First-principles data

According to r2SCAN on r2SCAN+rVV10 geometries, a surface Cu atom (bonded to O, and to Cl of the adsorbate; 0.5 Å below the adsorbate-free surface's top heavy atom) beside reacted AlMe2Cl (split into CH3AlCl (on Cu and O) and CH3O (with O from the slab, with no bond to the surface)) on bare Cu₂O(111) surface (surface concentration Γ = 0.81 nm⁻²) (remark: another termination may be more stable; the surface is metastable, as it has a lower form; other products may be lower) has a Bader charge of Cu (ground state) of 0.54 e and a Bader charge of Cu (with the core hole, counting its charge) of 1.08 e.
According to r²SCAN, Cu_Al in Ru₂Al₃ [I4/mmm] (lowest-energy inequivalent site) has a Bader charge of Cu of -0.53 e, a magnetic moment of Cu of 0 μB, a relaxation volume of -2.6 Å³, a shortest Cu-Al distance of 2.53 Å and a shortest Cu-Ru distance of 2.61 Å.
According to r²SCAN, Cu_Al in IrAl [Pm3̄m] has a Bader charge of Cu of 0.28 e, a magnetic moment of Cu of 0 μB, a relaxation volume of -1.8 Å³, a shortest Cu-Ir distance of 2.63 Å and a shortest Cu-Al distance of 2.95 Å.
At the r²SCAN level, Cu_Nb in niobium trialuminide [I4/mmm] shows a Bader charge of Cu of -0.73 e, a magnetic moment of Cu of 0 μB, a relaxation volume of -2.2 Å³ and a shortest Cu-Al distance of 2.65 Å.